First-principles data

crystal	space group	case	theory	remark	result
monoclinic CoGe	-	r2SCAN-relaxed structure, b < c < a	HSE06	-	ratio λ/⟨σ⟩ of mean free path to direction-averaged conductivity (constant λ) 12.2 ×10⁻¹⁶ Ω m²
diamond cubic Si	Fd-3m	N on Si's site next to Pt on Si's site, charge 0, spin 1/2, about C1 symmetry, nucleus: Pt with 3 Si at 2.33 to 2.37 Å and 1 N at 2.48 Å, part of the defect and with the most spin	r2SCAN on HSE06 geometries	transition-metal guests' couplings missed their lab check; this charge is never the stable one; much of the isotropic part may be the PAW potential's error; the orbital term is left out, and may be large; in a test radical the isotropic part was over 25% off the all-electron value	average of the three principal values of the ¹⁹⁵Pt hyperfine tensor -387 MHz
hydroxylated m-HfO2(001) (7.6 bridging OH nm⁻²)	-	reaction O-H* + Si2Cl6 → O-Si(SiCl3)Cl2* + HCl (first ligand exchange; SiCl3 = trichlorosilyl), 1.06 nm² supercell	transition-state theory on HSE06-D3(BJ)//r2SCAN+rVV10	r2SCAN+rVV10 missed its lab check on barriers; a higher saddle may lie on the way; a lower path may exist	log₁₀ of the first-order rate constant for reaction from the adsorbed state, in s⁻¹, at 100 °C -13.0; log₁₀ of the first-order rate constant for reaction from the adsorbed state, in s⁻¹, at 200 °C -7.4; log₁₀ of the first-order rate constant for reaction from the adsorbed state, in s⁻¹, at 300 °C -3.8; log₁₀ of the first-order rate constant for reaction from the adsorbed state, in s⁻¹, at 400 °C -1.3
van der Waals stack of 4 MoSe2 layers ordered AbA, BcB, CaC, AbA from the bottom up	-	stacking listed bottom to top, anions in uppercase	rev-vdW-DF2 with spin-orbit coupling	not checked against measurements	site-averaged electrostatic potential difference φ_2 − φ_1 (layers indexed bottom to top) -43.7 mV; site-averaged electrostatic potential difference φ_3 − φ_2 (layers indexed bottom to top) -55.0 mV; site-averaged electrostatic potential difference φ_4 − φ_3 (layers indexed bottom to top) -63.4 mV
ZnInGaO4	R3m	As on Ga's site, ordered model, charge +2, no free-carrier scattering, 1e20 defects/cm³	PBEsol (partly with r2SCAN force constants) + T-matrix and Boltzmann transport	the same calculation in r2SCAN missed its lab check on dopants that give free carriers; the defect's scattering is probably a little low; the real, disordered material conducts heat much less well	300 K lattice thermal conductivity k_⊥c 22.7 W/(m·K); κ_L ∥ c at 300 K 17.6 W/(m·K)
initially bare NiSi(010), in the setting Pnma, whose b is the shortest axis, after adsorbing 0.9 I per nm²	-	1.13 nm² cell	RPBE//r2SCAN+rVV10	the starting surface has a lower form	work function Φ 4.69 eV; work function change relative to the unmodified surface 0.14 eV
amorphous SiO2 with 4.1 OH per nm²	-	reaction Mo(cht)(CO)3 → Mo(cht)(CO)2* + CO (Mo(cht)(CO)3 = tricarbonyl(cycloheptatriene)molybdenum) at a full inhibitor layer of butylphosphonic acid (bound by BuPO3H2 + OH* → PC4H10O3* + H2O; 3.4 per nm²), less one molecule per cell,, 1.45 nm² cell	rev-vdW-DF2//r2SCAN+rVV10	not checked against measurements; a spectator ligand has slipped on or left its metal; from a constrained structure, not a true saddle; one patch of a glass that a learned potential made; the slab has a lower form	E_TS − E(separated reactants) 1.69 eV; activation energy E_a referenced to the adsorbed state 2.27 eV; shift of the transition-state energy by the inhibitor, inhibited less uninhibited surface, each at its best site 0.87 eV
product complex of the gas-phase protolysis Ir(acac)(cod) + CH3OH → Ir(CH3O)(cod) + Hacac	-	singlet; Hacac: acetylacetone (enol), acac: acetylacetonate, cod: 1,5-cyclooctadiene	ωB97X-D3(BJ)	-	H–O separation for the bond created by the reaction 0.99 Å; Mayer bond order (MBO) of the H–O bond created during the reaction 0.91
amorphous In-Ga-Zn oxide (In:Ga:Zn = 1:2:1)	-	O atom (neighbours Ga at 1.89 Å (which has 4 O), In at 2.22 Å (5 O), In at 2.23 Å (5 O), In at 2.44 Å (6 O); 1.75 Å from the defect) at an O vacancy (charge +2; the missing O was bonded to 2 In and 1 Ga; nearest metals Ga at 2.0 Å, In at 2.0 Å, In at 2.9 Å, In at 3.4 Å and Ga at 3.5 Å), 1 eV broadening, energy scale calibrated to ZnO's measured peak	r2SCAN with a full core hole	such values missed their lab check; a learned potential made the glass; includes a lasting rearrangement of the glass	oxygen K-edge XAS onset (0.25 Mb cross-section threshold) 531.94 eV; centroid energy of the O K-edge absorption spectrum between 528 and 548 eV 538.17 eV; X-ray absorption peak energy E_p (O K edge, 1st of 2 peaks) 533.3 eV; absorption peak position E_peak at the O K edge (peak 2 of 2) 536.7 eV
Σ29 (423)[11-2] symmetrical tilt grain boundary in face-centered cubic silver	-	-	PBEsol	not checked against measurements	work of separation 1.65 J/m^2
first transition state in the aqueous cleavage of the Si-O bond of Si(OSiH3)F2-OSiH3 (a cluster model of SiO2) by water (helped by acetic acid)	-	3 further explicit waters, etchant at 1 mol/L, associative path; at this point: Si-O forms	ωB97M-V/SMD//B3LYP-D4	-	Si-O WBO (bond to leaving group) 0.76; central Si atomic charge (IAO) 2.01 e; IAO charge on the leaving O -1.01 e; Wiberg bond index (WBI) for the incipient Si–O bond 0.21
otherwise H-covered GaN(0001)-2×2 with N adatoms	-	reaction Cl* + H* → HCl(g) (recombinative desorption) at an adatom and the nearest rest atom (N-H and Ga-Cl), 1.05 nm² cell	ωB97M-V//r2SCAN+rVV10	r2SCAN+rVV10 missed its lab check on barriers; no saddle was found	E_a 4.73 eV